First-principles data

DFT-r2SCAN run on K2Zn3S4 (P-4m2) finished: calculated density = 3.40 g/cm³, formation energy with respect to competing phases = 119 meV per atom, cohesive energy per atom = 3.02 eV/atom
DFT-r2SCAN run on LiZn2AlSe4 (I-4) finished: calculated density = 4.39 g/cm³, formation energy with respect to competing phases = 13 meV per atom, cohesive energy per atom = 3.32 eV/atom
DFT-PBE run on Pt2Hg (Fd-3m) finished: calculated density = 17.81 g/cm³, formation energy with respect to competing phases = 182 meV per atom, cohesive energy per atom = 3.62 eV/atom, density of states at the Fermi level = 1.05 per eV per atom
r2SCAN+rVV10 run on ThCu2Sb2 (P-3m1) finished: calculated density = 8.62 g/cm³, cohesive energy per atom = 4.51 eV/atom, density of states at the Fermi level = 0.10 per eV per atom